Calculated properties

Formula & Space group & Case & Functional & Result \\
\hline
Pb1 Te2 & I4/mcm, no. 140 & - & DFT-HSE06 & N(E) within ~0.2 eV of E_F 0.033 states/eV per atom \\
Mo6 Ta2 Ti1 & P-31m, no. 162 & - & DFT (LDA) & N(E) within ~0.2 eV of E_F 0.636 states/eV per atom \\
CuPt4 & I4/m & +0.8% biaxial strain in the (001) plane & DFT-PBEsol & N(E) within ~0.2 eV of E_F 1.249 states/eV per atom; strain energy 1.101 meV/atom; half-trace of the in-plane stress tensor (compression negative) 1.461 GPa \\
Ag1 Al1 & Pmma, no. 51 & - & SCAN & N(E) within ~0.2 eV of E_F 0.178 states/eV per atom; ⟨v_F⟩ 9.671 10⁵ m/s \\
Lu2 Ni3 Ru1 & R-3m, no. 166 & -3.6% (10-10) biaxial strain & rev-vdW-DF2 & N(E) within ~0.2 eV of E_F 0.912 states/eV per atom \\
Rh1 Ta1 & P4/mmm, no. 123 & cell parameters taken from TaPt & DFT-PBEsol & N(E) within ~0.2 eV of E_F 0.841 states/eV per atom; ⟨v_F⟩ 6.167 10⁵ m/s \\
Ag1 Al1 Hf1 Pd1 & F-43m, no. 216 & at 10 GPa & GAM & N(E) within ~0.2 eV of E_F 0.345 states/eV per atom; ⟨v_F⟩ 4.802 10⁵ m/s \\
Cu1 In2 & Fm-3m, no. 225 & - & r²SCAN-L & N(E) within ~0.2 eV of E_F 0.346 states/eV per atom; ⟨v_F⟩ 12.62 10⁵ m/s \\